Crystal; Space group; System; Functional; Result
AgCl₆GeTl; P312, no. 149; -; hybrid DFT (HSE06); "theoretical smallest direct gap 2.873 eV; hole mass (harmonic mean over directions) 1.467 m_e; shear modulus (Hill average) 4.40 GPa; Young's modulus (Hill average) 12.04 GPa; elastic constant C11 28.07 GPa; elastic constant C12 19.38 GPa"
scandium indium gallium nitride (ScInGa₂N₄); R-3m, no. 166; -1.2% biaxial strain in the (0001) plane; hybrid DFT (HSE06); theoretical smallest direct gap 3.136 eV
indium aluminum arsenide (InAl₂As₃); I-4m2, no. 119; -; hybrid DFT (HSE06); theoretical smallest direct gap 1.905 eV
cesium palladium telluride (Cs₂PdTe₂); Immm, no. 71; -; RS-DDH+SOC; theoretical smallest direct gap 2.250 eV